Computed values

Formula	Symmetry	System	Theory	Result
FePd₇	#225	-	EAM (force field)	lowest zone-center optical phonon frequency (negative if imaginary) 77.39 cm^-1
RbMgAs	P4/nmm	-	DFT (r2SCAN)	lowest zone-center optical phonon frequency (negative if imaginary) 70.89 cm^-1; lattice thermal conductivity at 300 K, averaged over x, y and z 3.332 W/(m K); in-plane (⊥ c) lattice thermal conductivity at 300 K 4.365 W/(m K); lattice thermal conductivity in the c direction at 300 K 1.265 W/(m K); mean phonon thermal conductivity κph at 300 K, excluding phonon-isotope scattering 3.392 W/(m K)
RbK4CuO2Te	P4/mmm	-	DFT (PBEsol)	lowest zone-center optical phonon frequency (negative if imaginary) 62.75 cm^-1
GaSeCl	#11	on the lattice of GaSCl	rVV10	lowest zone-center optical phonon frequency (negative if imaginary) 62.00 cm^-1
AgRhGeS₄	#74	-	DFT (r2SCAN)	lowest zone-center optical phonon frequency (negative if imaginary) 82.33 cm^-1; lattice thermal conductivity at 300 K, averaged over x, y and z 4.960 W/(m K); mean phonon thermal conductivity κph at 300 K, excluding phonon-isotope scattering 5.010 W/(m K)
ordered AgAl₀.₅Ga₀.₅S₂	#82	-	DFT (r2SCAN)	lowest zone-center optical phonon frequency (negative if imaginary) 35.96 cm^-1; average electronic part of the relative permittivity 5.715; directionally averaged long-wavelength refractive index 2.391; refractive index difference ne − no -0.068
Mn₂RhB₂	#65	+4.5% shear strain between [010] and [001]	DFT (PBEsol)	lowest zone-center optical phonon frequency (negative if imaginary) 132.1 cm^-1
K₂NaVO₈	#121	-	DFT (r2SCAN)	lowest zone-center optical phonon frequency (negative if imaginary) 57.58 cm^-1; average electronic part of the relative permittivity 2.864; directionally averaged long-wavelength refractive index 1.692
YAgNiB₂C	#119	-	DFT (PBEsol)	lowest zone-center optical phonon frequency (negative if imaginary) 112.8 cm^-1; ρab (phonon-limited, 300 K) 33.22 micro-ohm cm; e-ph resistivity at 300 K (I ∥ c) 43.65 micro-ohm cm; e-ph coupling constant 0.759; electronic mean free path at T = 300 K 3.415 nm
silver metaborate	#122	-	MACE-MPA-0 (machine-learned potential)	lowest zone-center optical phonon frequency (negative if imaginary) 108.1 cm^-1
CsBrI₂	#166	-	PET-MAD-S 1.6 (machine-learned potential)	lowest zone-center optical phonon frequency (negative if imaginary) 40.34 cm^-1
Sc2InAl2N5	C2/m	+1% biaxial strain in the (001) plane	DFT (r2SCAN)	lowest zone-center optical phonon frequency (negative if imaginary) 58.69 cm^-1; average electronic part of the relative permittivity 7.080; directionally averaged long-wavelength refractive index 2.661
Pt₃Al	#225	-	optPBE-vdW	lowest zone-center optical phonon frequency (negative if imaginary) 68.65 cm^-1
cubic trizirconium tetranitride	-	-1% biaxial strain in the (001) plane	Hartree-Fock	lowest zone-center optical phonon frequency (negative if imaginary) 107.3 cm^-1
MnNi₂Al	#225	-	DFT (r2SCAN)	lowest zone-center optical phonon frequency (negative if imaginary) 191.5 cm^-1
SnPt₂Se₆	#164	-	r2SCAN+D3(BJ)	lowest zone-center optical phonon frequency (negative if imaginary) 21.05 cm^-1